Calculated properties

Within r²SCAN with HSE06 band edges, N replacing O (N_{O}) in strontium calcium oxide SrCa3O4 (Pm-3m) (site 1b at 0.5 0.5 0.5, in the growth that favours it most) is found to have a formation energy at the VBM for charge state +1 of 0.23 eV.
Within r²SCAN, ZrO(SeO4) (C2/c) is found to have an effective mass of the electron polaron of 2.9 m₀.